First-principles data

## LiCaF3 (Pnma)
DFT (PBE) results
crystallographic density Dx: 3.02 g/cm3
decomposition energy ΔEd (compound minus competing phases): 37 meV per atom
atomisation energy per atom: 4.89 eV per atom

## thiospinel NiRh₂S₄
DFT (r2SCAN) results
crystallographic density Dx: 5.78 g/cm3
decomposition energy ΔEd (compound minus competing phases): -4 meV per atom
atomisation energy per atom: 4.50 eV per atom
DOS at the Fermi level: 0.55 per eV per atom

## C₃H₃N₃Cl₄ (C2)
r2SCAN+rVV10 results
crystallographic density Dx: 1.81 g/cm3
decomposition energy ΔEd (compound minus competing phases): 320 meV per atom
atomisation energy per atom: 3.86 eV per atom

## Cu₂ZnSiSe₄ (Pmn2₁)
DFT (PBE) results
crystallographic density Dx: 5.10 g/cm3
decomposition energy ΔEd (compound minus competing phases): 8 meV per atom
atomisation energy per atom: 3.30 eV per atom
experiment: density = 5.242 g/cm³ (wurtz-stannite, 300 K, X-ray)

## D022 VNi₃
DFT (PBE) results
crystallographic density Dx: 8.39 g/cm3
decomposition energy ΔEd (compound minus competing phases): -48 meV per atom
atomisation energy per atom: 5.16 eV per atom
DOS at the Fermi level: 0.63 per eV per atom

## U2O5 (Pbam)
r2SCAN+rVV10 results
crystallographic density Dx: 8.30 g/cm3
atomisation energy per atom: 7.26 eV per atom
experiment: U2O5 (monoclinic): density = 10.5 g/cm³

## Cs₂Cd₃Te₄ (Ibam)
DFT (PBE) results
crystallographic density Dx: 5.05 g/cm3
atomisation energy per atom: 2.22 eV per atom
experiment: Cs2Cd3Te4 (phase not stated): density = 5.54 g/cm³

## NaNi₂AlO₆ (C2/m)
r2SCAN+rVV10 results
crystallographic density Dx: 3.95 g/cm3
decomposition energy ΔEd (compound minus competing phases): -13 meV per atom
atomisation energy per atom: 4.94 eV per atom

## Mn2AlTe4 (I-4)
DFT (r2SCAN) results
crystallographic density Dx: 4.80 g/cm3
decomposition energy ΔEd (compound minus competing phases): 76 meV per atom
atomisation energy per atom: 3.20 eV per atom
DOS at the Fermi level: 0.39 per eV per atom

## Rb2SnH6 (Fm-3m)
DFT (r2SCAN) results
crystallographic density Dx: 3.14 g/cm3
decomposition energy ΔEd (compound minus competing phases): 79 meV per atom
atomisation energy per atom: 2.15 eV per atom

## K₄CuO₂I₂ (Fmmm)
r2SCAN+rVV10 results
crystallographic density Dx: 3.25 g/cm3
atomisation energy per atom: 3.22 eV per atom

## Na₂MnSnS₄ (P2/m)
DFT (r2SCAN) results
crystallographic density Dx: 3.57 g/cm3
decomposition energy ΔEd (compound minus competing phases): 20 meV per atom
atomisation energy per atom: 3.59 eV per atom
DOS at the Fermi level: 0.07 per eV per atom

## VO(PO₄) (C2/m)
r2SCAN+rVV10 results
crystallographic density Dx: 3.35 g/cm3
decomposition energy ΔEd (compound minus competing phases): 23 meV per atom
atomisation energy per atom: 5.70 eV per atom

## Cu₄MnSe₄ (P4̄3m)
DFT (r2SCAN) results
crystallographic density Dx: 5.94 g/cm3
decomposition energy ΔEd (compound minus competing phases): 23 meV per atom
atomisation energy per atom: 3.55 eV per atom
DOS at the Fermi level: 0.38 per eV per atom

## Cs₄Sb₂O₅ (Cm)
r2SCAN+rVV10 results
crystallographic density Dx: 4.90 g/cm3
decomposition energy ΔEd (compound minus competing phases): 11 meV per atom
atomisation energy per atom: 3.78 eV per atom

## HfMn₂ (Fd3̄m)
DFT (PBE) results
crystallographic density Dx: 11.28 g/cm3
decomposition energy ΔEd (compound minus competing phases): -91 meV per atom
atomisation energy per atom: 4.97 eV per atom
DOS at the Fermi level: 0.81 per eV per atom

## Rb₂Na₃InS₄ (P4₂/mcm)
DFT (PBE) results
crystallographic density Dx: 2.69 g/cm3
decomposition energy ΔEd (compound minus competing phases): 20 meV per atom
atomisation energy per atom: 2.97 eV per atom

## LiNiCrO4 (Imma)
DFT (r2SCAN) results
crystallographic density Dx: 4.53 g/cm3
atomisation energy per atom: 4.84 eV per atom
DOS at the Fermi level: 0.322 per eV per atom

## monoclinic LaMn₇O₁₂
r2SCAN+U results
crystallographic density Dx: 5.66 g/cm3
decomposition energy ΔEd (compound minus competing phases): 6 meV per atom
DOS at the Fermi level: 0.14 per eV per atom

## Eu3Ga2 (C2/c)
DFT (r2SCAN) results
crystallographic density Dx: 6.93 g/cm3
decomposition energy ΔEd (compound minus competing phases): -19 meV per atom
atomisation energy per atom: 2.91 eV per atom
DOS at the Fermi level: 0.87 per eV per atom

## B2 GdAg
DFT (r2SCAN) results
crystallographic density Dx: 8.99 g/cm3
atomisation energy per atom: 3.71 eV per atom
DOS at the Fermi level: 0.57 per eV per atom

## PrMgZn₂ (Fm3̄m)
DFT (r2SCAN) results
crystallographic density Dx: 5.80 g/cm3
decomposition energy ΔEd (compound minus competing phases): -30 meV per atom
DOS at the Fermi level: 0.36 per eV per atom

## Mn3Cl8 (R-3m)
r2SCAN+rVV10 results
crystallographic density Dx: 3.00 g/cm3
decomposition energy ΔEd (compound minus competing phases): 28 meV per atom
atomisation energy per atom: 3.35 eV per atom
DOS at the Fermi level: 0.75 per eV per atom

## Cs₃Tl₂In (I4/mmm)
DFT (PBE) results
crystallographic density Dx: 4.88 g/cm3
decomposition energy ΔEd (compound minus competing phases): 11 meV per atom
atomisation energy per atom: 1.54 eV per atom

## Na₂Fe₂MoO₅ (P1̄)
r2SCAN+U results
crystallographic density Dx: 5.11 g/cm3

## Sr₂Sn (Fm3̄m)
DFT (PBE) results
crystallographic density Dx: 3.76 g/cm3
atomisation energy per atom: 2.73 eV per atom
experiment: Sr2Sn (NiSiTi type, Pnma): density = 4.29 g/cm³ (X-ray diffraction)

## CdTcO3 (Pnma)
DFT (r2SCAN) results
crystallographic density Dx: 7.50 g/cm3
decomposition energy ΔEd (compound minus competing phases): -14 meV per atom
atomisation energy per atom: 4.69 eV per atom

## NbOF3 (Cmcm)
r2SCAN+rVV10 results
crystallographic density Dx: 4.30 g/cm3
decomposition energy ΔEd (compound minus competing phases): -42 meV per atom
atomisation energy per atom: 5.75 eV per atom

## KV₂Br₆ (R3)
r2SCAN+U results
crystallographic density Dx: 3.91 g/cm3

## YTi3Ge (P4/nmm)
optB86b-vdW results
crystallographic density Dx: 5.28 g/cm3

## HfNiGa (P6̄2m)
DFT (r2SCAN) results
crystallographic density Dx: 11.20 g/cm3
atomisation energy per atom: 5.29 eV per atom
DOS at the Fermi level: 0.25 per eV per atom

## Sr₂MgMn₂P₂O₂ (R3̄m)
DFT (r2SCAN) results
crystallographic density Dx: 3.67 g/cm3
decomposition energy ΔEd (compound minus competing phases): 261 meV per atom
atomisation energy per atom: 4.31 eV per atom
DOS at the Fermi level: 0.21 per eV per atom